trigonal tellurium, uniaxially strained by +2.4% along [0001] | PBE+D3(BJ) | lowest optical phonon at the zone centre (negative if imaginary): 78.43 cm⁻¹
rhombohedral cobalt monoaluminide (R-3m) | LDA | density of states within about 0.2 eV of the Fermi level: 1.032 states/eV per atom | mean Fermi velocity: 3.197 10⁵ m/s | spin polarisation near the Fermi level: -13.02 % | largest spin moment on one atom: 0.499 μB
tetragonal Sr$_{2}$AlBiO$_{6}$ (P4/mmm) | r2SCAN (remark: doubtful) | density of states within about 0.2 eV of the Fermi level: 0.049 states/eV per atom
tetragonal Sn$_{2}$Ge$_{5}$Si (I-42m), -1% (001) biaxial strain | GFN1-xTB (tight binding) | volume: 25.5 Å³/atom
rhombohedral GdYO$_{2}$ (R3m), -2% (0001) biaxial strain | PBE | strain normal to the (0001) plane: 1.553 %
trigonal TiReS$_{3}$Te (P3m1) | PBE+D3(BJ) | energy of formation: -0.64 eV/atom
Mn3Co3Pt2 (P4mm), +2% biaxial strain in the (001) plane | PBE (remark: not the ground state; doubtful) | energy relative to the unstrained cell: 3.963 meV/atom
orthorhombic GaSc$_{3}$N$_{4}$ (Pmm2) | WC | volume: 12.8 Å³/atom